First-principles data

crystal; space group; system; theory; remark; result
IrCoAl2 intermetallic; P4/mmm; ε_[110] = +1%, uniaxial; DFT-PBEsol; -; "mean density of states in a window of roughly ±0.2 eV centred on EF 0.309 states/eV per atom; ⟨vF⟩ 4.008 10⁵ m/s; electron spin polarization in an energy window around EF 14.64 %; largest single-site spin moment (m_max) 0.263 μ_B; total energy per atom referenced to zero strain 1.216 meV atom⁻¹; uniaxial stress (tension positive) 3.310 GPa"
Li3La intermetallic; P4/mmm; -; DFT-PBEsol; -; "mean density of states in a window of roughly ±0.2 eV centred on EF 1.519 states/eV per atom; ⟨vF⟩ 1.948 10⁵ m/s"
SbBN2; P-6m2; -; DFT (LDA); -; "mean density of states in a window of roughly ±0.2 eV centred on EF 0.438 states/eV per atom; ⟨vF⟩ 4.507 10⁵ m/s"
TaSn intermetallic; P63/mmc; -; rSCAN; -; mean density of states in a window of roughly ±0.2 eV centred on EF 0.890 states/eV per atom
Co2Ni2GeSi3; Pm; -; AM05; -; mean density of states in a window of roughly ±0.2 eV centred on EF 0.363 states/eV per atom
MoPtNi; Imm2; +1% uniaxial strain along [001]; DFT-PBE; -; "mean density of states in a window of roughly ±0.2 eV centred on EF 0.676 states/eV per atom; ⟨vF⟩ 4.192 10⁵ m/s"
YScFe4; F-43m; -1.5% biaxial strain in the (001) plane; DFT-PBEsol; -; "mean density of states in a window of roughly ±0.2 eV centred on EF 0.796 states/eV per atom; electron spin polarization in an energy window around EF 10.05 %; largest single-site spin moment (m_max) 1.592 μ_B; total energy per atom referenced to zero strain 3.883 meV atom⁻¹; average in-plane stress (tensile positive) -3.063 GPa"
lead germanide (PbGe3); P63mc; same cell size and shape as SnGe3; RPBE; -; mean density of states in a window of roughly ±0.2 eV centred on EF 0.131 states/eV per atom
manganese tin oxide (MnSnO3); R3c; -1% isotropic strain within the (0001) plane; DFT-PBEsol; doubtful; mean density of states in a window of roughly ±0.2 eV centred on EF 0.095 states/eV per atom
TiNb3CN3; P4/mmm; -1% biaxial strain in the (001) plane; DFT-PBEsol; doubtful: the k-mesh, or the interpolation on it, may be too coarse; mean density of states in a window of roughly ±0.2 eV centred on EF 0.460 states/eV per atom
KCuTeN2; P-4m2; -; DFT-PBE; doubtful; mean density of states in a window of roughly ±0.2 eV centred on EF 0.408 states/eV per atom
CoNi2Cu intermetallic; P4mm; -1% isotropic strain within the (001) plane; DFT-PBE; -; "mean density of states in a window of roughly ±0.2 eV centred on EF 1.111 states/eV per atom; ⟨vF⟩ 2.588 10⁵ m/s; electron spin polarization in an energy window around EF -64.39 %; largest single-site spin moment (m_max) 1.699 μ_B; total energy per atom referenced to zero strain 1.663 meV atom⁻¹; average in-plane stress (tensile positive) -2.324 GPa"
TiReS2Se2; P3m1; -; r2SCAN+rVV10; -; mean density of states in a window of roughly ±0.2 eV centred on EF 0.749 states/eV per atom
TiW intermetallic; P21/m; +1.5% isotropic strain within the (001) plane; LDA (VWN); -; "mean density of states in a window of roughly ±0.2 eV centred on EF 1.178 states/eV per atom; ⟨vF⟩ 3.313 10⁵ m/s"
strontium iridium oxide (Sr2IrO4); I4/mmm; -; DFT-PBEsol; -; mean density of states in a window of roughly ±0.2 eV centred on EF 0.510 states/eV per atom
potassium silver bismuth antimonide (K2AgBiSb2); P-4m2; -; DFT-PBE; doubtful; mean density of states in a window of roughly ±0.2 eV centred on EF 0.139 states/eV per atom
hexagonal close-packed Tl; -; +0.5% isotropic strain within the (0001) plane; PW91; -; "mean density of states in a window of roughly ±0.2 eV centred on EF 0.443 states/eV per atom; ⟨vF⟩ 10.61 10⁵ m/s; total energy per atom referenced to zero strain 0.006 meV atom⁻¹; average in-plane stress (tensile positive) 0.235 GPa"
WNb; Pm-3m; at 16 GPa; DFT (LDA); -; "mean density of states in a window of roughly ±0.2 eV centred on EF 0.475 states/eV per atom; ⟨vF⟩ 9.877 10⁵ m/s"
A15 V3Ni; -; -; DFT (LDA); -; mean density of states in a window of roughly ±0.2 eV centred on EF 1.354 states/eV per atom
manganese selenide (MnSe); Fm-3m; -; DFT (r2SCAN); -; "mean density of states in a window of roughly ±0.2 eV centred on EF 0.073 states/eV per atom; electron spin polarization in an energy window around EF 19.62 %; largest single-site spin moment (m_max) 4.530 μ_B"
hafnium molybdenum sulfide (HfMoS4); P-6m2; -; vdW-DF-C09; doubtful; mean density of states in a window of roughly ±0.2 eV centred on EF 0.139 states/eV per atom
cubic ZrN; -; ε_[111] = +3%, uniaxial; DFT-PBEsol; -; "mean density of states in a window of roughly ±0.2 eV centred on EF 0.327 states/eV per atom; ⟨vF⟩ 9.968 10⁵ m/s; total energy per atom referenced to zero strain 10.73 meV atom⁻¹; uniaxial stress (tension positive) 9.695 GPa"
Si2CGe; R3m; +1% isotropic strain within the (0001) plane; DFT (r2SCAN); -; mean density of states in a window of roughly ±0.2 eV centred on EF 0.162 states/eV per atom
AuGaSeTe; R3m; -; r2SCAN+D4; -; "mean density of states in a window of roughly ±0.2 eV centred on EF 0.612 states/eV per atom; ⟨vF⟩ 4.759 10⁵ m/s"